Compound, Space group, Case, Theory, Remark, Formation enthalpy [eV per atom]
AuRh7, #225, -, DFT-LDA, -, 0.1
C6H8Br4Hg2N2, #2, -, r2SCAN+D3(BJ), -, -0.3
CoFe2Pd, #139, -, vdW-DF2, -, 0.1
TaRhCo4, F-43m, -, GGA-PBEsol, -, -0.2
CuPS3, #12, "43% unlike-species pairs, C2/m ordering", PET-MAD-S 1.6 (machine-learned potential), -, -0.1
GeSnSTe, P21/m, -, GGA-PBEsol, -, -0.3
Pt5Ag, P4/mmm, -, r2SCAN meta-GGA, -, 0.0
Co2GaNi, #123, -, GAM, -, -0.2
La3N5O2Ta2, #139, -, GGA-PBEsol, -, -2.0
Mg2Gd, Fd-3m, -, rSCAN, doubtful: it includes the strain energy of another functional's geometry, -0.1
CuNi3P4Sr2, #115, -, r2SCAN meta-GGA, -, -0.8
AgCs2CuTe2, #187, -, GGA-PBEsol, -, -0.6